Computed values

crystal, case, functional, remark, result
a-HfO2 with F coverage of 6.7 nm⁻², "Cl atom (bonded to Si; one of 3 alike) of intact adsorbed SiCl4, at a coverage of 0.84/nm²", HSE06 ΔSCF on r2SCAN+rVV10 geometries, "not checked against measurements; one small patch, and a learned potential made the glass; the surface is metastable, as it has a lower form; at best metastable, as a reacted form is lower", ΔBE(Cl 2p3/2) vs. Cl bonded to Si in SiCl4(g) -0.04 eV
interstitial O near the interface of amorphous SiO2 on amorphous InGaZnO4 (model 2), "6.3 Å into the amorphous InGaZnO4 from interface 2, bonded to 1 Ga + 1 In + 1 Zn at charge +2, bonded to 1 Ga + 1 In + 1 Zn at charge -2", HISS, one site in one model; a metastable level in HSE06; the defect moves or rebonds away from this site; not converged with the cell's size; its depth differs with its charge; the same calculation in HSE06 missed its lab check, -1/-2 CTL referenced to the VBM of amorphous InGaZnO4 1.74 eV
adsorbate-free InP(110), "reaction Te(C2H5)2(g) → TeC2H5* + C2H5* (dissociative adsorption; TeC2H5 goes to the In atom and C2H5 to the P atom) at two bonded surface atoms (bare In and bare P), periodic cell with a 1.47 nm² cross section", r2SCAN+rVV10, -, length of the newly formed Te–In bond in the product 2.76 angstrom; length of the newly formed C–P bond in the product 1.87 angstrom
Ge–Ge bond oxidation in GeH2(GeH3)-GeH3 (a germanium cluster model) by H2O2 in aqueous solution, "+3 explicit H2O, 1 M etchant, 1-step oxidation", ωB97M-V/SMD//B3LYP-D4, this method missed its lab check, "electronic energy of the transition state relative to the separated reactants (2 Ge-O bonds form, Ge-Ge breaks and O-O breaks) 123.5 kJ/mol"
amorphous ternary oxide containing indium and zinc in a mole ratio of 1 to 2, "In atom (bonded to 5 O; 2.98 Å from the defect) at interstitial H (charge +1; as a hydroxyl; nearest metals Zn at 2.5 Å, In at 2.6 Å, Zn at 2.6 Å, Zn at 2.6 Å and In at 3.0 Å)", HSE06 on r2SCAN geometries, "such values missed their lab check, which had only other elements; a learned potential made the glass; includes a lasting rearrangement of the glass", ¹¹⁵In NMR quadrupolar coupling parameter C_Q 169 MHz
amorphous ternary oxide containing indium and gallium in a mole ratio of 1 to 1, "O atom (bonded to 1 In and 2 Ga; 3.60 Å from the defect) at interstitial H (charge -1; as H on metal; nearest metals In at 1.8 Å, Ga at 2.9 Å, Ga at 3.0 Å, Ga at 3.2 Å and Ga at 3.3 Å)", DFT (r2SCAN), "not checked against measurements; a learned potential made the glass; usually not the lowest form at this charge; without the cell's charged background, about 0.2 eV higher per unit of positive charge; with the core hole its sign may differ", "O 1s XPS binding energy shift (initial-state approximation) referenced to the mean of all O sites in the defect-free film 0.27 eV; O 1s binding energy shift in the initial-state approximation, relative to the same atom without the defect -0.03 eV"
bilayer of H-WSeTe (Te-W-Se from the bottom) on H-WSeTe (Se-W-Te from the bottom) in AbA BcB stacking, "stacking notation starts at the bottom, capitals mark anions", HSE06 on r2SCAN+rVV10 geometries, not checked against measurements, "splitting between the two highest valence bands at K 43 meV; interlayer electrostatic potential difference (top minus bottom, averaged over each layer's atoms) -26.0 mV"
"H-transfer step from adsorbed CH3N(C)CH2C(CH3)O to the Ni(111) surface, CH3N(C)CH2C(CH3)O* → CH3N(C)CH2C(CH2)O* + H*", -, RPBE//rev-vdW-DF2, -, Ea from the adsorbed reactant 0.55 eV